crystal & symmetry & system & theory & remark & maximum site-projected spin moment [Bohr magnetons] \\
\hline
rhombohedral Sr$_8$RuIrO$_{12}$ & R$\bar{3}$ & - & BLYP & - & 1.725 \\
monoclinic Ba$_2$V$_3$O$_9$ & P2$_1$ & - & PBEsol+U & - & 1.007 \\
Mn2HfWO8 & Cmmm & (010) surface, 7.0 Å film & DFT (PBEsol) & not the ground state & 3.297 \\
Ba3VO5 & I4/mcm & - & WC & - & 0.784 \\